Simulation summary

r2SCAN run on RuCoNb (P63/mmc, hexagonal) finished: magnetic moment = 0.00 μB per atom
r²SCAN+rVV10 run on Cd3Te2S (Fdd2, orthorhombic) finished: mass per unit volume = 5.57 g/cm3, ΔE vs. competing phases = 19 meV atom⁻¹, E_coh = 2.60 eV per atom
r2SCAN run on Mn5Si3O12 (C2/c, monoclinic) finished: bulk modulus K = 153 GPa; vs lab value: Mn5Si3O12 (garnet, Ia-3d): bulk modulus = 151.6 GPa (single crystal, K0' = 6.4, high-pressure X-ray diffraction)
r2SCAN run on Heusler SnMnCo2 (110) surface finished: adsorption energy E_ads of O at the r2SCAN level = -0.773 eV
the study of a defect (r²SCAN, against HSE06's band edges) run on Ga2SiS (I-42d, tetragonal), Si_S finished: E_f(defect) at EF = (EV + EC)/2 for the most favorable chemical potentials = 0.98 eV
r²SCAN+D4 run on AgC3O3N2H3S (P21/c) finished: formation energy per atom = -0.38 eV per atom
r2SCAN run on SnTa6Sb (Pm-3, cubic) finished: bulk modulus K = 196 GPa
r²SCAN+rVV10 run on stannite CdCu2SiTe4 (I-42m, tetragonal), temperature: 300 finished: lattice thermal conductivity along the most conductive direction at room temperature (BTE, r2SCAN) = 5.43 W/(m K), directionally averaged lattice thermal conductivity κl at room temperature for a monoisotopic composition (Peierls–Boltzmann equation, r2SCAN) = 5.11 W/(m K), r2SCAN BTE 4ph share of heat-carrying phonon scattering at room temperature = 17.5 %, phonon mean free path at 50% cumulative lattice thermal conductivity at room temperature (BTE, r2SCAN) = 116.9 nm, r2SCAN-BTE κl ∥ a at room temperature = 5.43 W/(m K), r2SCAN lattice thermal conductivity κL in the b direction at room temperature from the phonon Boltzmann equation = 5.43 W/(m K)